{"formula": "reaction Si(CH3)2(N(CH3)2)* → Si(CH3)(N(CH3)2)* + CH3* on W(110)", "xc": "r²SCAN+rVV10//rev-vdW-DF2", "remark": "the same calculation in rev-vdW-DF2 missed its lab check", "activation barrier from the adsorbed reactant [eV]": 0.58}
{"formula": "the gas-phase dissociation WF5(NiPr2) → WF4(NiPr2) + F", "xc": "PBE0-D3(BJ)//ωB97X-D3(BJ)", "remark": "not checked against measurements", "bond dissociation energy at 0 K [eV]": 4.34}
{"formula": "gas-phase dissociative ionization e⁻ + ScEt2(NH2) → ScEt(NH2)⁺ (rearranged) + C2H5 + 2 e⁻", "xc": "B2GP-PLYP-D3(BJ)//ωB97X-D3(BJ)", "remark": "not checked against measurements", "thermochemical threshold energy at 0 K [eV]": 8.36}
{"formula": "gaseous MoCl5(OSiMe3)", "case": "name: pentachloro(trimethylsiloxo)molybdenum", "xc": "B2GP-PLYP-D3(BJ)//ωB97X-D3(BJ)", "remark": "not checked against measurements", "vertical ionization energy [eV]": 10.09, "vertical electron affinity [eV]": 3.76, "adiabatic electron affinity [eV]": 4.10, "anion vertical detachment energy [eV]": 4.14}
{"formula": "V_O near the interfaces of a HfO₂/SiO₂ bilayer on Si(001)", "case": "2.3 Å into the amorphous SiO2 from interface 3, the second interface of SiO2 with HfO2, at a site bonded to 2 Si", "xc": "DFT-HSE06", "remark": "one site in one model; shallow levels aren't counted", "stable charge across the gap of Si [e]": 0.00}
{"formula": "aluminium nitride", "case": "Ca–Hf complex (Ca_Al–Hf_Al), charge +1, spin 1/2, about C1 symmetry, nucleus: N with 4 Al at 1.85 to 1.90 Å, 2.76 Å from the atom with the most spin", "xc": "PBEsol on HSE06 geometries", "isotropic ¹⁴N hyperfine coupling a [MHz]": 2.46, "axial ¹⁴N hyperfine coupling b (A∥ = a + 2b) [MHz]": 4.20, "quadrupole coupling eQVzz/h of ¹⁴N [MHz]": -0.11, "net spin on the atom (in its Voronoi cell) [electrons]": 0.079}
{"formula": "monoclinic HfO₂(1̄11) hydroxylated to 2.3 bridged and 2.3 terminal OH groups/nm²", "case": "C atom (bonded to 3 H and C; 1.9 Å above the adsorbate-free surface's top heavy atom; one of 7 alike) of intact adsorbed Hf(NEt2)4, coverage 0.57 per nm²", "xc": "r²SCAN on r²SCAN+rVV10 geometries", "remark": "at best metastable, as a reacted form is lower", "Bader charge of C (ground state) [e]": -0.05, "Bader charge of C (with the core hole, counting its charge) [e]": -1.09, "adsorbate's gain of Bader electrons with the core hole (which overstates the charge transfer)": 0.09, "range of the initial-state C 1s shifts over the like atoms (highest less lowest) [eV]": 0.36}
{"formula": "the reaction CH3C(CH2)NCCHN* → CH3C(CH)NCCHN* + H* on Co/Si-terminated CoSi2(110)", "xc": "harmonic transition-state theory on r²SCAN+rVV10//rev-vdW-DF2", "remark": "the same calculation in rev-vdW-DF2 missed its lab check on barriers", "log10 of the forward rate constant in s⁻¹ (200 °C)": 10.7, "log10 of the forward rate constant in s⁻¹ (300 °C)": 11.2, "log10 of the forward rate constant in s⁻¹ (400 °C)": 11.5, "log10 of the backward rate constant in s⁻¹ (300 °C, per site at unit coverages)": 9.4}
{"formula": "low-cristobalite SiO₂(101) (single-silanol coverage: 4.9 nm⁻²)", "case": "band of the O-H stretch of OH bonded to Si (one mode per cell) at the reacting site before the step O-SiMe3* + HfCl4 → O-HfCl3* + SiMe3Cl (earlier: SiMe3(NMe2) binds at O-H and loses NMe2 as HNMe2), 1.6 nm² cell", "xc": "r²SCAN+rVV10", "remark": "such values missed their lab check in r2SCAN+rVV10", "harmonic wavenumber [cm-1]": 3783, "anharmonic wavenumber (Morse estimate) [cm-1]": 3594, "harmonic wavenumber with D in place of H [cm-1]": 2755}
{"formula": "Ru(PF₃)₅* dissociation into Ru(PF₃)₄* and PF₃* on O-precovered Ru(0001) (5.0 O/nm²)", "case": "1.59 nm² cell", "xc": "optB88-vdW//rev-vdW-DF2", "remark": "the same calculation in rev-vdW-DF2 missed its lab check on clean surfaces' barriers; the barrier may be too high, as the path starts above the reactants' lowest state; further bonds break past the saddle", "activation barrier from the adsorbed reactant [eV]": 1.56, "energy of the transition state relative to the gas-phase reactant [eV]": 0.64}
{"formula": "a-In-Ga-O (cation ratio In:Ga = 2:1)", "case": "H atom (neighbours In at 1.85 Å (which has 5 O), In at 2.05 Å (5 O), In at 2.13 Å (6 O); nearest O at 2.39 and 2.40 Å) at interstitial H (charge -1; as H on metal; nearest metals In at 1.8 Å, In at 2.0 Å, In at 2.1 Å, Ga at 3.2 Å and In at 3.5 Å)", "xc": "DFT-r2SCAN", "remark": "such values missed their lab check, which had only other elements; a learned potential made the glass; usually not the lowest form at this charge; the sign means little, as η is near 1", "quadrupole coupling C_Q of ²H [MHz]": -0.044, "field-gradient asymmetry η": 0.89}
{"formula": "initially bare Si₀.₅Ge₀.₅(100)-p(2×2) with buckled dimers after adsorption of 13.1 O per nm²", "case": "1.23 nm² cell", "xc": "HSE06//r²SCAN+rVV10", "remark": "a rebuilt layer, which a real surface needn't reach; one random arrangement of the alloy; r2SCAN+rVV10 missed its lab check on level shifts", "highest occupied level of the slab's upper half (relative to vacuum) [eV]": -4.90, "lowest unoccupied level of the slab's upper half (relative to vacuum) [eV]": -3.21}